compound, space group, case, method, theoretical bandgap [eV]
Y-Ni-Zn compound YNi₂Zn₄, -, "(100) film, film thickness ~10 Å, plane indexed on the ordered lattice, Hg replacing the outermost Zn atoms", r2SCAN meta-GGA, 0.00
monoclinic Br₆GePb₂, No. 12, -, HSE06 hybrid DFT, 2.77